Calculated properties

VRu4Ge3 (space group Im-3m, #229) / r2SCAN meta-GGA / magnetic moment: 0.09 μB/atom